DFT results

According to r²SCAN, TlAgSe [No. 194] has a formation enthalpy of -0.31 eV per atom. In experiments on TlAgSe (phase not stated), the formation enthalpy is -74.3 kJ/mol, or -0.257 eV/atom (298 K, EMF). At the r²SCAN level, KAgTe [No. 67] shows a formation enthalpy of -0.64 eV per atom. At the r2SCAN+U level, Rb₉Ni₈O₁₇ [No. 1] shows a formation enthalpy of -1.18 eV per atom. According to r2SCAN+rVV10, Na₂Ca₃Cl₈ [No. 47] has a formation enthalpy of -2.52 eV per atom. According to PBE, perovskite NaNiF₃ has a formation enthalpy of -2.15 eV per atom. According to r²SCAN, Ni₃GeP₂ [No. 9] has a formation enthalpy of -0.41 eV per atom. According to HSE06, ZnP₂ [No. 92] has a formation enthalpy of -0.33 eV per atom. Experimentally, it has a formation enthalpy of -101.7 kJ/mol (tetragonal, 298 K). At the r2SCAN+rVV10 level, K2SnBi [Pbcm] shows a formation enthalpy of -0.46 eV per atom. At the PBE level, Li3Mg2Zr2B2 [P-6m2] shows a formation enthalpy of -0.34 eV per atom. According to r²SCAN, Sc₂TcO₅ [No. 12] has a formation enthalpy of -3.03 eV per atom. At the r²SCAN level, PbMgO₃ [No. 161] shows a formation enthalpy of -1.79 eV per atom. According to r²SCAN, ErPdB₄ [No. 139] has a formation enthalpy of -0.57 eV per atom. According to r2SCAN+rVV10, olivine Mn₂GeS₄ has a formation enthalpy of -0.82 eV per atom. At the r²SCAN level, V3Mo2GaC4 [P-6m2] shows a formation enthalpy of -0.37 eV per atom. At the vdW-DF-cx level, Sm(OH)F₂·H₂O [No. 8] shows a formation enthalpy of -2.31 eV per atom. According to r²SCAN, NiAs-type MnAs has a formation enthalpy of -0.45 eV per atom. In experiments on it, the formation enthalpy is -56.9 kJ/mol (298.15 K). According to r2SCAN+rVV10, LiAl(CO₃)₂ [No. 15] has a formation enthalpy of -2.10 eV per atom. According to r²SCAN, Ba₃Pd₈Ge₈ [No. 5] (spin-unpolarized) has a formation enthalpy of -0.51 eV per atom. At the r2SCAN+D4 level, B₂H₅Cl [No. 4] shows a formation enthalpy of -0.23 eV per atom. At the PBE level, Li₁₀Be₂O₇ [No. 2] shows a formation enthalpy of -1.99 eV per atom. According to r2SCAN+rVV10, Li2GeTcO5 [P4/nmm] has a formation enthalpy of -1.93 eV per atom. At the r²SCAN level, ThMnCoSn2 [I4/mmm] shows a formation enthalpy of -0.30 eV per atom. At the r²SCAN level, Y₁₃Co₆ [No. 204] shows a formation enthalpy of 0.00 eV per atom. At the r²SCAN level, TlSbB₂O₆ [No. 40] shows a formation enthalpy of -1.96 eV per atom.